formula & symmetry & functional & spontaneous magnetization [T] & spin polarisation P(E$_F$) [%] \\
\hline
Sr$_2$NiNbO$_6$ & I4/m, no. 87 & r2SCAN+U & 0.097 & 100 \\